compound	functional	result
film of Cd(0001) on RhSi(110)	r2SCAN+rVV10	work of adhesion (at most twice the metal's surface energy) 1.02 J/m²
film of Cd(0001) on Mo-terminated Mo₂B(001)	r2SCAN+rVV10	work of adhesion (at most twice the metal's surface energy) 1.01 J/m²; contact angle 0 degrees